At the r²SCAN level, DyRuAsO (space group P4/nmm) shows an interband ε2 (0.5 eV) of 4.5, an interband ε2 (0.75 eV) of 4.8, an interband ε2 (1 eV) of 4.7, an interband ε2 (1.25 eV) of 4.9, an interband ε2 (1.5 eV) of 4.4 and an interband ε2 (2 eV) of 14.
At the r²SCAN level, Ba6ZnIn5 (space group Cmmm) shows an interband ε2 (0.5 eV) of 44, an interband ε2 (0.75 eV) of 27, an interband ε2 (1 eV) of 23, an interband ε2 (1.25 eV) of 18, an interband ε2 (1.5 eV) of 21 and an interband ε2 (2 eV) of 16.
According to r²SCAN, Ta2Pd4Pt (space group C2/m) has an interband ε2 (0.5 eV) of 28, an interband ε2 (0.75 eV) of 27, an interband ε2 (1 eV) of 23, an interband ε2 (1.25 eV) of 24, an interband ε2 (1.5 eV) of 24 and an interband ε2 (2 eV) of 24.
At the r²SCAN level, ZrAgZnIn (space group Pmmm) shows an interband ε2 (0.5 eV) of 42, an interband ε2 (0.75 eV) of 31, an interband ε2 (1 eV) of 24, an interband ε2 (1.25 eV) of 17, an interband ε2 (1.5 eV) of 14 and an interband ε2 (2 eV) of 11.
At the r²SCAN level, Hf2Mo2C3 (space group C2/m) shows an interband ε2 (3 eV) of 14 and an interband ε2 (5 eV) of 12.
At the r²SCAN level, Ba3Ca4Ag4 (space group Immm) shows an interband ε2 (3 eV) of 4.7 and an interband ε2 (5 eV) of 3.0.
At the r²SCAN level, Mg8AuZn2 (space group Immm) shows an interband ε2 (3 eV) of 7.8 and an interband ε2 (5 eV) of 1.4.
According to r²SCAN, Ba2InGa (space group Amm2) has an interband ε2 (0.5 eV) of 37, an interband ε2 (0.75 eV) of 34, an interband ε2 (1 eV) of 19, an interband ε2 (1.25 eV) of 17, an interband ε2 (1.5 eV) of 21 and an interband ε2 (2 eV) of 13.
According to r²SCAN, RuRh6Pd (space group P4/mmm) has an interband ε2 (3 eV) of 17 and an interband ε2 (5 eV) of 4.1.
At the r2SCAN+U level, Ni3O4 (space group Fd-3m) shows an interband ε2 (3 eV) of 2.4 and an interband ε2 (5 eV) of 3.8.
At the r2SCAN+rVV10 level, Sr2CaAl2Sb4 (space group C2/m) shows an interband ε2 (3 eV) of 17 and an interband ε2 (5 eV) of 11.
According to r²SCAN, Ti2Ge3Si (space group Pmma) has an interband ε2 (0.5 eV) of 43, an interband ε2 (0.75 eV) of 32, an interband ε2 (1 eV) of 25, an interband ε2 (1.25 eV) of 25, an interband ε2 (1.5 eV) of 24 and an interband ε2 (2 eV) of 26.
At the r²SCAN level, BaMgZn2Al (space group I4mm) shows an interband ε2 (3 eV) of 9.3 and an interband ε2 (5 eV) of 3.4.
At the r²SCAN level, Y2Pd6P (space group Fm-3m) shows an interband ε2 (0.5 eV) of 62, an interband ε2 (0.75 eV) of 79, an interband ε2 (1 eV) of 30, an interband ε2 (1.25 eV) of 20, an interband ε2 (1.5 eV) of 9.5 and an interband ε2 (2 eV) of 8.1.
At the r²SCAN level, Ta4GeC2N (space group P-6m2) shows an interband ε2 (0.5 eV) of 58, an interband ε2 (0.75 eV) of 49, an interband ε2 (1 eV) of 37, an interband ε2 (1.25 eV) of 32, an interband ε2 (1.5 eV) of 23 and an interband ε2 (2 eV) of 22.
According to r²SCAN, Ba2Pd6SnGe (space group C2/m) has an interband ε2 (0.5 eV) of 32, an interband ε2 (0.75 eV) of 23, an interband ε2 (1 eV) of 19, an interband ε2 (1.25 eV) of 17, an interband ε2 (1.5 eV) of 17 and an interband ε2 (2 eV) of 16.
According to r²SCAN, Y5Ir4In (space group P4/mmm) has an interband ε2 (3 eV) of 9.8 and an interband ε2 (5 eV) of 12.
At the r2SCAN+rVV10 level, Ca2SnBi6 (space group C2/m) shows an interband ε2 (0.5 eV) of 77, an interband ε2 (0.75 eV) of 67, an interband ε2 (1 eV) of 50, an interband ε2 (1.25 eV) of 43, an interband ε2 (1.5 eV) of 38 and an interband ε2 (2 eV) of 24.
At the r²SCAN level, Na4PaO5 (space group I4/m) shows an interband ε2 (0.5 eV) of 1.3, an interband ε2 (0.75 eV) of 3.3, an interband ε2 (1 eV) of 0.38, an interband ε2 (1.25 eV) of 0.85, an interband ε2 (1.5 eV) of 1.7 and an interband ε2 (2 eV) of 1.9.
According to r²SCAN, Y2Au3Sn (space group Pmm2) has an interband ε2 (0.5 eV) of 54, an interband ε2 (0.75 eV) of 32, an interband ε2 (1 eV) of 23, an interband ε2 (1.25 eV) of 22, an interband ε2 (1.5 eV) of 16 and an interband ε2 (2 eV) of 18.
According to r²SCAN, SrAuSi3 (space group I4mm) has an interband ε2 (3 eV) of 19 and an interband ε2 (5 eV) of 8.0.
At the r²SCAN level, ScNiSi2 (space group Cmcm) shows an interband ε2 (0.5 eV) of 39, an interband ε2 (0.75 eV) of 27, an interband ε2 (1 eV) of 21, an interband ε2 (1.25 eV) of 17, an interband ε2 (1.5 eV) of 17 and an interband ε2 (2 eV) of 17.
At the r²SCAN level, Sr2Pt4InSn3 (space group P-4m2) shows an interband ε2 (3 eV) of 6.1 and an interband ε2 (5 eV) of 6.0.
According to r2SCAN+rVV10, Bi3Se4 (space group R-3m) has an interband ε2 (0.5 eV) of 45, an interband ε2 (0.75 eV) of 18, an interband ε2 (1 eV) of 13, an interband ε2 (1.25 eV) of 11, an interband ε2 (1.5 eV) of 8.7 and an interband ε2 (2 eV) of 14.
According to r²SCAN, MgMnAu2 (space group P4/mmm) has an interband ε2 (0.5 eV) of 85, an interband ε2 (0.75 eV) of 65, an interband ε2 (1 eV) of 31, an interband ε2 (1.25 eV) of 18, an interband ε2 (1.5 eV) of 13 and an interband ε2 (2 eV) of 19.
According to r²SCAN, RhInGa (space group P-62m) has an interband ε2 (3 eV) of 11 and an interband ε2 (5 eV) of 9.3.
According to r²SCAN, Ti2SnN (space group R3m) has an interband ε2 (0.5 eV) of 49, an interband ε2 (0.75 eV) of 47, an interband ε2 (1 eV) of 32, an interband ε2 (1.25 eV) of 23, an interband ε2 (1.5 eV) of 18 and an interband ε2 (2 eV) of 18.
At the r²SCAN level, Ba3Mg8Zn3 (space group Immm) shows an interband ε2 (3 eV) of 7.1 and an interband ε2 (5 eV) of 2.5.
According to r²SCAN, Y3In2Al2 (space group C2/m) has an interband ε2 (0.5 eV) of 89, an interband ε2 (0.75 eV) of 48, an interband ε2 (1 eV) of 31, an interband ε2 (1.25 eV) of 19, an interband ε2 (1.5 eV) of 17 and an interband ε2 (2 eV) of 15.
According to r²SCAN, CaCu2In3 (space group Cmcm) has an interband ε2 (0.5 eV) of 41, an interband ε2 (0.75 eV) of 33, an interband ε2 (1 eV) of 32, an interband ε2 (1.25 eV) of 47, an interband ε2 (1.5 eV) of 44 and an interband ε2 (2 eV) of 35.
At the r²SCAN level, YZn4 (space group I4/mmm) shows an interband ε2 (0.5 eV) of 86, an interband ε2 (0.75 eV) of 45, an interband ε2 (1 eV) of 35, an interband ε2 (1.25 eV) of 34, an interband ε2 (1.5 eV) of 38 and an interband ε2 (2 eV) of 26.
According to r²SCAN, YPd6Si4 (space group P-6m2) has an interband ε2 (3 eV) of 11 and an interband ε2 (5 eV) of 7.5.